Calculated properties

When Ge5MgSe4Te2 (space group Pmm2) is calculated with r²SCAN, the density is 5.449 g/cm³, the mean distance to the nearest neighbour is 2.776 Å, the lattice constant a is 3.699 Å, the lattice constant b is 11.97 Å, the lattice constant c is 6.597 Å and the mean distance from the Mg site to its 6 nearest neighbours is 2.929 Å. We ran r²SCAN on TaW7 (space group Cmmm) and found that its density is 18.92 g/cm³, its mean distance to the nearest neighbour is 2.751 Å, its lattice constant a is 6.366 Å, its lattice constant b is 8.999 Å, its lattice constant c is 4.498 Å and its shortest distance from W to another atom is 2.746 Å. When Sc5Pt4Hg (space group P4/mmm) is calculated with r²SCAN, the density is 10.84 g/cm³, the mean distance to the nearest neighbour is 2.866 Å, the lattice constant a is 3.380 Å, the lattice constant c is 16.16 Å and the mean distance from the Hg site to its 14 nearest neighbours is 3.177 Å. When Pb2MgS3 (space group I4/mmm) is calculated with r²SCAN, the density is 6.084 g/cm³, the mean distance to the nearest neighbour is 2.630 Å, the lattice constant a is 4.114 Å, the lattice constant c is 17.25 Å and the mean distance from the Mg site to its 6 nearest neighbours is 2.773 Å. We ran HSE06 on PbSiCl6 (space group Fm-3m) and found that its density is 2.831 g/cm³, its mean distance to the nearest neighbour is 2.296 Å, its lattice constant a is 10.17 Å and its mean distance from the Pb site to its 6 nearest neighbours is 2.870 Å. We ran r²SCAN on VCu (space group Pm-3m) and found that its density is 7.526 g/cm³, its mean distance to the nearest neighbour is 2.541 Å, its lattice constant a is 2.934 Å and its mean distance from the Cu site to its 8 nearest neighbours is 2.541 Å. When SrTi2HfO6 (space group P-6m2) is calculated with PBEsol, the density is 5.744 g/cm³, the mean distance to the nearest neighbour is 2.064 Å, the lattice constant a is 3.554 Å, the lattice constant c is 12.10 Å and the mean distance from the Ti site to its 6 nearest neighbours is 2.204 Å. We ran PBEsol on Zr3MnPd4 (space group P4/mmm) and found that its density is 9.502 g/cm³, its mean distance to the nearest neighbour is 2.763 Å, its lattice constant a is 3.330 Å, its lattice constant c is 11.89 Å and its mean distance from the Zr site to its first shell of neighbours is 2.923 Å.